Al(CH3)2 adsorbed on Al/Ni-terminated NiAl(110) precovered with 7.5 Cl per nm², 0.94 nm² cell by rev-vdW-DF2 (remark: the layer rearranges into a higher form than its reference, and a lower one may exist) -> smallest bond length between Al of the adsorbate and Ni of the surface 2.39 Å, minimum Al-Al bond length between adsorbate and surface 2.72 Å, smallest bond length between C of the adsorbate and Al of the surface 2.25 Å, longest Al–C bond in the adsorbed species 2.12 Å, longest C–H bond in the adsorbed species 1.11 Å
AlCl3 adsorbed on bare Ni(111), coverage 1.20 per nm², intact by r2SCAN+rVV10 (remark: at best metastable, as a reacted form is lower in r2SCAN+rVV10) -> shortest Al_ads–Ni_surf bond distance 2.33 Å, shortest Cl_ads–Ni_surf bond distance 2.36 Å, largest change in Al–Cl bond distance upon adsorption 0.188 Å